First-principles data

formula; case; theory; remark; result
isolated neutral Si–Ba atom pair; lowest state found, classical two-body scattering using the repulsive portion of V(R), COM collision energy; scalar-relativistic ωB97M-V; not checked against measurements; "elastic momentum-transfer cross section Qm at 100 eV 4.66 Å²; elastic momentum-transfer cross section Qm at 300 eV 2.65 Å²; elastic momentum-transfer cross section Qm at 1000 eV 1.29 Å²; elastic momentum-transfer cross section Qm at 3000 eV 0.610 Å²"
an isolated pair of neutral Cu and Pb atoms; lowest electronic state found, classical scattering by the repulsive part of the potential, by centre-of-mass energy; scalar-relativistic MP2; not checked against measurements; "elastic momentum-transfer cross section Qm at 100 eV 4.71 Å²; elastic momentum-transfer cross section Qm at 300 eV 3.08 Å²"
an isolated pair of neutral P and Te atoms; lowest electronic state found, classical scattering by the repulsive part of the potential, by centre-of-mass energy; scalar-relativistic MP2; not checked against measurements; "elastic momentum-transfer cross section Qm at 100 eV 4.34 Å²; elastic momentum-transfer cross section Qm at 300 eV 2.55 Å²; elastic momentum-transfer cross section Qm at 1000 eV 1.31 Å²"
an isolated pair of neutral Xe and W atoms; lowest electronic state found, classical scattering by the repulsive part of the potential, by centre-of-mass energy; scalar-relativistic r2SCAN; not checked against measurements; "elastic momentum-transfer cross section Qm at 100 eV 5.99 Å²; elastic momentum-transfer cross section Qm at 300 eV 3.82 Å²; elastic momentum-transfer cross section Qm at 1000 eV 2.16 Å²; elastic momentum-transfer cross section Qm at 3000 eV 1.21 Å²"
an isolated pair of neutral Ne and I atoms; lowest electronic state found, classical scattering by the repulsive part of the potential, by centre-of-mass energy; scalar-relativistic MP2; not checked against measurements; "elastic momentum-transfer cross section Qm at 100 eV 3.50 Å²; elastic momentum-transfer cross section Qm at 300 eV 2.13 Å²; elastic momentum-transfer cross section Qm at 1000 eV 1.05 Å²; elastic momentum-transfer cross section Qm at 3000 eV 0.489 Å²"
isolated neutral Ar–Nb atom pair; lowest state found, classical two-body scattering using the repulsive portion of V(R), COM collision energy; scalar-relativistic PBE0; not checked against measurements; "elastic momentum-transfer cross section Qm at 100 eV 4.17 Å²; elastic momentum-transfer cross section Qm at 300 eV 2.48 Å²; elastic momentum-transfer cross section Qm at 1000 eV 1.25 Å²; elastic momentum-transfer cross section Qm at 3000 eV 0.598 Å²"
an isolated pair of neutral Te and W atoms; lowest electronic state found, classical scattering by the repulsive part of the potential, by centre-of-mass energy; scalar-relativistic r2SCAN; not checked against measurements; "elastic momentum-transfer cross section Qm at 100 eV 5.76 Å²; elastic momentum-transfer cross section Qm at 300 eV 3.71 Å²; elastic momentum-transfer cross section Qm at 1000 eV 2.11 Å²; elastic momentum-transfer cross section Qm at 3000 eV 1.19 Å²"
isolated neutral Sn–Re atom pair; lowest state found, classical two-body scattering using the repulsive portion of V(R), COM collision energy; scalar-relativistic Hartree-Fock; not checked against measurements; "elastic momentum-transfer cross section Qm at 100 eV 5.78 Å²; elastic momentum-transfer cross section Qm at 300 eV 3.67 Å²; elastic momentum-transfer cross section Qm at 1000 eV 2.09 Å²; elastic momentum-transfer cross section Qm at 3000 eV 1.18 Å²"